Simulation summary

Q: What does r2SCAN give for Hf2Zn [I4/mmm, #139]?
A: The superconducting temperature at other mu star (0.10) is 1.1 K and the superconducting temperature at other mu star (0.16) is 0.28 K.

Q: What does r2SCAN give for MgNb3Ru4 [I4/mmm, #139]?
A: The superconducting temperature at other mu star (0.10) is 5.4 K and the superconducting temperature at other mu star (0.16) is 2.6 K.

Task: estimate the r2SCAN result for Ti8CN7 [Fm-3m, #225].
Answer: superconducting temperature at other mu star (0.10) 10 K and superconducting temperature at other mu star (0.16) 4.9 K

Q: What does r2SCAN give for LaNiC2 [Amm2]?
A: The superconducting temperature at other mu star (0.10) is 13 K and the superconducting temperature at other mu star (0.16) is 7.5 K.

Task: estimate the r2SCAN result for RhPtSb2 [P-3m1, #164].
Answer: superconducting temperature at other mu star (0.10) 3.6 K and superconducting temperature at other mu star (0.16) 1.9 K

Task: estimate the r2SCAN result for Hf [P63/mmc, #194].
Answer: superconducting temperature at other mu star (0.10) 5.3 K and superconducting temperature at other mu star (0.16) 3.1 K

Task: estimate the PBEsol with spin–orbit coupling result for RhSn [P213].
Answer: superconducting temperature at other mu star (0.10) 0.00 K and superconducting temperature at other mu star (0.16) 0.00 K

Task: estimate the r2SCAN result for Ba2Nb5O9 [P4/mmm, #123].
Answer: superconducting temperature at other mu star (0.10) 0.00 K and superconducting temperature at other mu star (0.16) 0.00 K